Computed values

formula, symmetry, case, method, remark, result
Y₂AuCuSi₂(11-20) surface, P-6m2, slab thickness = 6.3 Å, r²SCAN+SOC, -, density of states N(E) averaged over approximately E_F ± 0.2 eV 0.629 states/eV per atom
PdN₂O₆, -, "neutral missing N atom in a sheet, 36-atom supercell", hybrid DFT (HSE06), -, calculated largest eigenvalue gap in the neighborhood of the Fermi level 3.061 eV; calculated energy gap between occupied and unoccupied states 3.061 eV; total spin magnetic moment of the cell 1 μ_B; max. atomic spin moment m_s 0.330 μ_B
Y₆PtIn₂, P-62m, "Zr at the Y position (14-fold site), 1/18 substitution", DFT (r2SCAN), -, unit-cell edge length a 8.647 Å; lattice constant c 3.893 Å; mean dopant–neighbour distance over the 2 closest atoms 2.669 Å; volume change per atom -1.058 %
Ga₃Al₂As₅(100) surface, I-4m2, slab thickness = 6.0 Å, DFT (PBEsol), -, valence band maximum below the vacuum level 5.14 eV
CsCl2, P-1, "neutral Cs vacancy, 30-atom cell", hybrid DFT (HSE06), -, calculated largest eigenvalue gap in the neighborhood of the Fermi level 2.098 eV; total spin magnetic moment of the cell 1 μ_B; max. atomic spin moment m_s 0.328 μ_B
Pd4Ag3Te, I4/mmm, "neutral Pd vacancy, 32-atom cell, from the pure elements", hybrid DFT (HSE06), doubtful: it includes the strain energy of another functional's geometry, E_f 0.74 eV
PdIn, Pm-3m, "Fe at the Pd position, 1/16 substitution", MS-B86bl, -, density of states N(E) averaged over approximately E_F ± 0.4 eV 0.348 states/eV per atom; spin polarization around the Fermi energy -4.31 %; max. atomic spin moment m_s 2.324 μ_B
LaFAt₂, R3m, "2D slab, 1L", HSE06+D3, -, calculated electronic band gap 3.16 eV